[GLLB-SC] CaWO4 in I41/a, +1% biaxial strain in the (100) plane: calculated E_gap = 6.4 eV
[GW (G0W0@PBEsol)] orthorhombic InGa₃Al₂N₆ in C222, #21, (001) biaxial strain, ε = -2%: calculated E_gap = 3.0 eV